Computed values

PBEsol run on monoclinic In2GeSiO7 (space group Cm), -1% uniaxial strain along [100] finished: unit-cell parameter a = 6.534 Å, length of lattice vector b = 8.802 Å, c-axis length = 4.859 Å, ρ = 5.370 g/cm³, average distance from each atom to its closest neighbor = 1.764 Å, d_min(In–first shell) = 2.091 Å
PBEsol run on rhombohedral Y2NP (space group R-3m), +0.8% uniaxial strain along [1-100] finished: theoretical energy gap = 0.00 eV
PBEsol run on cubic Pt2SiO4 (space group Fd-3m) finished: DOS within ~0.4 eV of E_F = 0.984 states/eV per atom
PBEsol run on trigonal WHfN2 (space group P-3m1) finished: DOS within ~0.2 eV of E_F = 0.219 states/eV per atom, mean magnitude of the group velocity on the Fermi surface = 4.111 10⁵ m/s
r2SCAN run on Mg4Ag3Au (space group Im-3m), -2.25% biaxial strain in the (001) plane finished: DOS within ~0.2 eV of E_F = 0.268 states/eV per atom, mean in-plane stress (negative in compression) = -1.578 GPa
PBE run on Ru2IrNiSi8 (space group R3m), at 20 GPa finished: unit-cell parameter a = 3.710 Å, c-axis length = 40.58 Å, ρ = 6.980 g/cm³, average distance from each atom to its closest neighbor = 2.337 Å, d_min(Ir–first shell) = 2.357 Å, first-shell Ir bond distance (max.) = 2.471 Å
PBE run on orthorhombic NiPdPtFe (space group Pmmm), -3.6% biaxial strain in the (010) plane finished: average volume per atom = 13.2 Å³/atom
PBEsol run on orthorhombic TaLa3O7 (space group C2221) finished: formation energy = -3.47 eV atom⁻¹
MACE-MPA-0 (machine-learned potential) run on rhombohedral InSc3O6 (space group R3) finished: formation energy = -3.18 eV atom⁻¹
PBEsol run on fluorite-type CoSi2 (space group Fm-3m), -3% biaxial strain in the (001) plane (remark: without LO-TO splitting) finished: highest Γ-point phonon frequency = 380 cm^-1
HSE06@PBE run on orthorhombic AlGa2As3 (space group Imm2) finished: theoretical energy gap = 1.38 eV
PBE run on rhombohedral VGaC2 (space group R3m) finished: elastic stiffness coefficient c13 = 94.99 GPa, elastic stiffness coefficient c33 = 269.8 GPa, elastic stiffness coefficient c44 = 48.05 GPa, VRH Poisson's ratio = 0.325, isotropic aggregate V_P = 7.109 km s⁻¹, S-wave velocity of the polycrystalline material = 3.617 km s⁻¹